{"compound": "indium gallium oxide (amorphous, 1 In per 5 Ga)", "system": "Ga atom (bonded to 5 O; 2.63 Å from the defect) at an O vacancy holding one H (charge -1; as H on metal; the missing O was bonded to 1 In and 2 Ga; nearest metals Ga at 1.6 Å, In at 1.7 Å, Ga at 2.2 Å, Ga at 3.3 Å and In at 3.4 Å)", "method": "DFT-r2SCAN", "remark": "not checked against measurements; a learned potential made the glass; metals trap two of the electrons, and in HSE06 such forms are almost never as stable as charge +1; includes a lasting rearrangement of the glass; without the cell's charged background, about 0.2 eV higher per unit of positive charge; with the core hole its sign may differ", "initial-state contribution to the Ga 1s binding energy shift from the average over Ga atoms in the defect-free film [eV]": -0.15, "initial-state Ga 1s core-level binding energy shift relative to the same atom in the defect-free structure [eV]": -0.15}
{"compound": "hydroxylated monoclinic HfO2(-111), with 2.3 terminal OH and 2.3 bridging OH per nm², after adding 3.1 HF per nm²", "system": "one impact of a neutral 25 eV Ar atom, incident along the normal, aimed at a point 0.1 Å from the highest Hf atom, on a line that passes 0.69 Å from F 0.3 Å above the top and 0.10 Å from Hf 1.6 Å below the top, slab at 0 K, depths below the host's highest atom, negative above it", "method": "r2SCAN molecular dynamics", "remark": "one trajectory, not a mean", "distance from the impinging particle to its closest neighbor after 1.2 fs of simulation time [angstrom]": 3.25, "distance from the impinging particle to its closest neighbor after 7.1 fs of simulation time [angstrom]": 2.62, "distance from the impinging particle to its closest neighbor after 13 fs of simulation time [angstrom]": 2.02, "distance from the impinging particle to its closest neighbor after 20.4 fs of simulation time [angstrom]": 1.61, "distance from the impinging particle to its closest neighbor after 29.8 fs of simulation time [angstrom]": 2.17, "distance from the impinging particle to its closest neighbor after 42 fs of simulation time [angstrom]": 2.12}
{"compound": "vacant Ga site near the interface of pseudomorphic Al₀.₂₅Ga₀.₇₅N on GaN(0001)", "system": "4.2 Å into Al₀.₂₅Ga₀.₇₅N from interface 1, Ga-face (0001) GaN against Al₀.₂₅Ga₀.₇₅N, site bonded to 4 N", "method": "DFT-HSE06", "remark": "one site in one model; a broken-symmetry spin state", "total spin magnetisation in charge state +1 [Bohr magnetons]": 0.00, "d_min(N–N) across the vacancy, q = +1 [angstrom]": 3.58, "Hirshfeld spin on the main spin-bearing atom, N, q = +1 [Bohr magnetons]": 0.75}
{"compound": "Co diffusion along the Σ5(310)[001] symmetric tilt GB in bcc Nb", "method": "RPBE", "remark": "the same calculation in r2SCAN missed its lab check; metastable, as the host can rebuild around the defect", "diffusion barrier of the Co interstitial or interstitialcy along [001] [eV]": 0.09, "diffusion barrier of the Co interstitial or interstitialcy along [13̄0] [eV]": 0.09}
{"compound": "unmodified iridium (111)", "system": "ordered monolayer of the carboxylic acid C8H8O2 (R-COOH → RCOO* + ½ H2, R = benzyl), coverage 5.24 molecules nm⁻², 2 per surface cell", "method": "BEEF-vdW on rev-vdW-DF2 geometries", "remark": "not checked against measurements", "WF of the uncoated surface [eV]": 5.72}
{"compound": "α-cristobalite SiO2(101) with 4.9 single silanols per nm²", "system": "band of the umbrella of CH3 bonded to Si (3 modes per cell) at the reacting site before the step O-SiMe3* + AlMe3 → O-AlMe2* + SiMe4 (earlier: SiMe3(NMe2) binds at O-H and loses NMe2 as HNMe2), 1.6 nm² cell", "method": "DFT-PBEsol", "remark": "such values missed their lab check in r2SCAN+rVV10", "mean harmonic wavenumber weighted by IR intensity [cm⁻¹]": 1216}
{"compound": "wurtzite AlN", "space_group": "P63mc", "system": "Au on Al's site, charge +1, spin 3/2, about C3v symmetry, nucleus: N with 4 Al at 1.87 to 1.90 Å, 4.8 Å from the atom with the most spin, mean of 6 alike", "method": "r2SCAN on HSE06 geometries", "remark": "in a test radical the isotropic part was over 25% off the all-electron value", "¹⁴N isotropic hyperfine coupling constant [MHz]": 1.03, "axial part b of the ¹⁴N hyperfine interaction (A∥ = a_iso + 2b) [MHz]": 0.61}
{"compound": "reaction Rh(acac)(cod)* + O* → Rh(CH3C(O)CHC(CH2)O)(cod)* + OH* on Rh(100)", "system": "acac: acetylacetonate, cod: 1,5-cyclooctadiene", "method": "harmonic transition-state theory on r2SCAN+rVV10//rev-vdW-DF2", "remark": "the same calculation in rev-vdW-DF2 missed its lab check on barriers; a bond is so stretched that an adsorbate may be little more than its pieces", "log10 of the reverse reaction rate per site in s⁻¹ at unit coverages and 300 °C": 1.6}
{"compound": "cobalt disilicide", "space_group": "Fm3̄m, no. 225", "system": "Ca_Co center, rich limits from the elemental reference phases or the onset of spontaneous vacancy formation, neglecting secondary compound phases", "method": "PBEsol on r2SCAN geometries", "remark": "not checked against measurements", "solution energy of Ca under Co-rich conditions, relative to bulk Ca [eV]": 5.04, "solution energy of Ca under Si-rich conditions, relative to bulk Ca [eV]": 3.31}
{"compound": "(111)-oriented Cu₂O with a clean surface", "system": "reaction Cu* + HCl(g) + pyridine(g) → Cu vacancy holding 1 H + CuCl(py)(g) (py = pyridine) at a top Cu atom (originally bonded to 1 O), surface unit cell of 1.24 nm²", "method": "RPBE//r2SCAN+rVV10", "remark": "not checked against measurements; its electronic state is in doubt", "overall reaction energy, normalized per atom removed [eV]": -1.03}
{"compound": "Ru(0001), with a quarter layer of O in hcp hollows (2×2)", "system": "surface O atom (bonded to Ru, and to Si of the adsorbate; 0.9 Å above the adsorbate-free surface's top heavy atom) beside intact adsorbed SiH2, coverage 0.99 per nm²", "method": "r2SCAN on r2SCAN+rVV10 geometries", "remark": "a bond of the surface opens", "ground-state Bader charge of O [e]": -1.31, "Bader charge of O with the core hole (hole charge included) [e]": -0.85}
{"compound": "wurtzite-type Al₀.₇₅Y₀.₂₅N(0001) capacitor with N-terminated ZrN(111) electrodes at zero bias", "system": "8 cation planes thick, ordered alloy with zigzag chains of the rarer cation, rock-salt ZrN strained to fit the film, single domain, at the interface that the polarization points toward", "method": "r2SCAN+rVV10", "remark": "not checked against measurements; an electrode reconstructed; an interface reacted", "interfacial separation (outermost film cations to first electrode plane) [angstrom]": 2.01, "vertical buckling in the electrode's terminating layer at the interface [angstrom]": 0.21, "areal charge density σ of the nearer electrode half from Bader analysis [e/nm²]": -4.73, "mean Bader charge on the outermost nitrogen atoms of the film [e]": -2.27, "height of the film's outermost N atom relative to its last cation plane [angstrom]": -0.39}
{"compound": "Hf₂Si₂O₅N₂ with an amorphous structure", "system": "reaction Hf-O + NH3 → Hf-NH2 + H-O of one molecule with one Hf-O bond, a single bond of length 2.24 Å selected for low TS energy, target Hf bound to 6 O, departing O bound to 1 Si plus 2 Hf at 98° and 142° from the bond", "method": "r2SCAN on r2SCAN+rVV10 geometries", "remark": "not checked against measurements; a learned potential made the glass; other bonds change too; the search is unsure in glasses with a metal; includes a lasting rearrangement of the glass", "pre-reactive complex energy relative to the separated reactants (free molecule and empty glass) [eV]": -0.32}
{"compound": "In-Ga-Zn oxide (amorphous, 1:1:2 metal atomic ratio)", "system": "Zn atom (bonded to 5 O; 3.57 Å from the defect) at interstitial H (charge -1; as H on metal; nearest metals Zn at 1.8 Å, Zn at 1.8 Å, Zn at 2.5 Å, Zn at 2.7 Å and In at 3.0 Å)", "method": "HSE06 on r2SCAN geometries", "remark": "such values missed their lab check; a learned potential made the glass; usually not the lowest form at this charge", "C_Q(⁶⁷Zn) [MHz]": -23.4}
{"compound": "amorphous InGaZnO4 of low density (5.24 g/cm³)", "system": "O atom (neighbours Ga at 1.83 Å (which has 4 O), Zn at 1.88 Å (2 O), In at 2.14 Å (5 O); 2.95 Å from the defect) at an O vacancy holding one H (charge 0; as H on metal; the missing O was bonded to 2 In, 1 Ga and 1 Zn; nearest metals Zn at 1.7 Å, Ga at 1.9 Å, In at 2.3 Å, In at 2.6 Å and In at 3.9 Å)", "method": "HSE06 on r2SCAN geometries", "remark": "a learned potential made the glass; this form is never the stable one in HSE06", "s-like net spin within the atom's PAW radius [electrons]": 0.001, "p-orbital spin population in the atom's PAW sphere [electrons]": 0.027}
{"compound": "gaseous GeMe3(SiCl3)", "system": "name: trimethyl(trichlorosilyl)germane", "method": "G0W0@ωB97X-D3(BJ)//ωB97X-D3(BJ)", "remark": "not checked against measurements", "ionisation energy of occupied level 13, counted from the highest, degenerate levels grouped [eV]": 22.3, "ionisation energy of occupied level 14, counted from the highest, degenerate levels grouped [eV]": 23.2, "ionisation energy of occupied level 15, counted from the highest, degenerate levels grouped [eV]": 25.1, "ionisation energy of occupied level 16, counted from the highest, degenerate levels grouped [eV]": 26.1}